monoclinic ZnBi2O4 (zinc bismuth oxide) [C2/m], (010) facet, 5.1 Å film by HSE12s+SOC => ionization energy 5.9 eV